Formula, Space group, Method, Remark, Bulk modulus B_0 [GPa]
orthorhombic AlBGaSb3, No. 20, PET-MAD-S 1.6 (machine-learned potential), -, 64
rhombohedral Br6MnPt, No. 148, PET-OMat-S (machine-learned potential), not the ground state, 28
tetragonal AlNbTiW, No. 139, HSE, -, 176
tetragonal Al2PtW, No. 123, GGA-PBEsol, -, 204
Zr2Si3C5, I-4m2, GGA-PBEsol, -, 183
rhombohedral Be2MgTe5Zn2, No. 160, GGA-PBEsol, -, 50
orthorhombic Cd2MgTe5Zn2, No. 44, GGA-PBEsol, -, 43
tetragonal Br5InK4, No. 87, GGA-PBEsol, -, 17